Simulation summary

NiSi (Pnma), randomly placed Ni atoms on Si sites, concentration 24% on the silicon sublattice, 12.0 per 100 sites overall / PBEsol (remark: the lattice partly rebuilt itself on relaxing; a cell changed shape, which a film might not allow) / minimum interatomic distance r$_{min}$ for Si-Si pairs 2.45 angstrom / smallest separation between any silicon atom and its nearest nickel neighbour 2.20 angstrom / minimum interatomic distance r$_{min}$ for Ni-Ni pairs 2.33 angstrom
Rh (Fm-3m), randomly placed Si atoms on Rh sites, 5.8 defects per 100 lattice sites / PBEsol / minimum interatomic distance r$_{min}$ for Si-Si pairs 2.90 angstrom / smallest separation between any silicon atom and its nearest rhodium neighbour 2.45 angstrom / minimum interatomic distance r$_{min}$ for Rh-Rh pairs 2.57 angstrom
Pd$_{2}$Si (P-62m), antisite disorder, LRO parameter 0.76, ordered = 1, random = 0 / PBEsol (remark: the lattice partly rebuilt itself on relaxing; a cell changed shape, which a film might not allow; not fully relaxed) / minimum interatomic distance r$_{min}$ for Si-Si pairs 2.34 angstrom / smallest separation between any silicon atom and its nearest palladium neighbour 2.23 angstrom / minimum interatomic distance r$_{min}$ for Pd-Pd pairs 2.56 angstrom
W$_{48}$Si$_{12}$N$_{40}$ (amorphous), structure obtained by quenching the liquid / PBEsol (remark: a learned potential made the glass) / shortest d(Si–Si) 2.36 angstrom / min. Si-to-N NN distance 1.67 angstrom / min. Si-to-W NN distance 2.36 angstrom / shortest d(N–N) 2.42 angstrom / min. N-to-W NN distance 1.87 angstrom / shortest d(W–W) 2.46 angstrom
TiSi (Pnma), randomly placed Si vacancies, concentration 12% on the silicon sublattice, 6.2 per 100 sites overall / PBEsol / minimum interatomic distance r$_{min}$ for Si-Si pairs 2.34 angstrom / smallest separation between any silicon atom and its nearest titanium neighbour 2.48 angstrom / minimum interatomic distance r$_{min}$ for Ti-Ti pairs 2.96 angstrom
TiN (Fm-3m), randomly placed Si atoms on Ti sites, concentration 12% on the titanium sublattice, 5.8 per 100 sites overall / PBEsol / minimum interatomic distance r$_{min}$ for Si-Si pairs 2.75 angstrom / smallest separation between any silicon atom and its nearest titanium neighbour 2.85 angstrom / smallest separation between any silicon atom and its nearest nitrogen neighbour 1.82 angstrom / minimum interatomic distance r$_{min}$ for Ti-Ti pairs 2.81 angstrom / smallest separation between any titanium atom and its nearest nitrogen neighbour 2.01 angstrom / minimum interatomic distance r$_{min}$ for N-N pairs 2.55 angstrom
Co (P6$_{3}$/mmc), randomly placed Si atoms on Co sites, 3.1 per 100 host sites, ferromagnetic initial configuration / PBEsol / minimum interatomic distance r$_{min}$ for Si-Si pairs 2.62 angstrom / smallest separation between any silicon atom and its nearest cobalt neighbour 2.39 angstrom / minimum interatomic distance r$_{min}$ for Co-Co pairs 2.40 angstrom
Mo$_{3}$Si (Pm-3n), randomly placed Mo vacancies, concentration 8% on the molybdenum sublattice, 6.2 per 100 sites overall / PBEsol / minimum interatomic distance r$_{min}$ for Si-Si pairs 3.99 angstrom / smallest separation between any silicon atom and its nearest molybdenum neighbour 2.54 angstrom / minimum interatomic distance r$_{min}$ for Mo-Mo pairs 2.34 angstrom
HfSi (Pnma), randomly placed Si vacancies, concentration 12% on the silicon sublattice, 6.2 per 100 sites overall / PBEsol / minimum interatomic distance r$_{min}$ for Si-Si pairs 2.38 angstrom / smallest separation between any silicon atom and its nearest hafnium neighbour 2.62 angstrom / minimum interatomic distance r$_{min}$ for Hf-Hf pairs 3.15 angstrom
Cr$_{3}$Si (Pm-3n), randomly placed Cr atoms on Si sites, concentration 25% on the silicon sublattice, 6.2 per 100 sites overall / PBEsol / minimum interatomic distance r$_{min}$ for Si-Si pairs 3.85 angstrom / smallest separation between any silicon atom and its nearest chromium neighbour 2.48 angstrom / minimum interatomic distance r$_{min}$ for Cr-Cr pairs 2.21 angstrom
W$_{5}$Si$_{3}$ (I4/mcm), antisite disorder, LRO parameter 0.76, ordered = 1, random = 0 / PBEsol / minimum interatomic distance r$_{min}$ for Si-Si pairs 2.36 angstrom / smallest separation between any silicon atom and its nearest tungsten neighbour 2.40 angstrom / minimum interatomic distance r$_{min}$ for W-W pairs 2.43 angstrom